* MgFeCo2 (Fm-3m): LDA (VWN) density of electronic states g(E) within roughly 0.2 eV on either side of the Fermi level 0.756 states/eV per atom, Fermi-surface average of v_F 2.439 10⁵ m/s, spin polarization near the Fermi level -47.57 %, maximum site-projected spin moment 2.595 μ_B
* Ge5Si9 (Cm): GFN1-xTB (tight binding) hole effective mass (harmonic mean over directions) 0.236 m0, VRH shear modulus G 41.57 GPa, E_VRH 106.2 GPa, Poisson's ratio (Voigt–Reuss–Hill average) 0.277, empirically predicted hardness H_V 6.277 GPa
* PbSi2C3 (Imm2), +2.4% uniaxial strain along [010], other dimensions held: mBJ calculated electronic band gap 1.00 eV
* ReVSTe3 (P3m1), pressurized to 3 GPa: r2SCAN+D3(BJ) relative volume change -6.828 %
* SiS2 (Pa-3): PBE+D3(BJ) ΔE (vs. Ibam phase) 390.8 meV/atom
* Cd2Zn2S3Se (P3m1): LDA calculated electronic band gap 1.02 eV
* ZrSi5N8 (F-43m): PBEsol hole effective mass (harmonic mean over directions) 1.408 m0
* Pt2CoCu9 (P4/mmm): LDA net magnetization 0.12 Bohr magnetons per atom
* TeMoO6 (P4/mmm): SevenNet-0 (machine-learned potential) wavenumber of the lowest-lying optical phonon at the Brillouin zone centre (negative if imaginary) -247.4 1/cm
* InGdN2 (R-3m), +3% equibiaxial strain in (0001): r2SCAN maximum site-projected spin moment 6.752 μ_B
* NaLiCu2Se2 (P4mm): PBEsol calculated minimum direct band gap 0.311 eV
* AgMo3S3 (P6_3/m): LDA heat of formation -0.53 eV per atom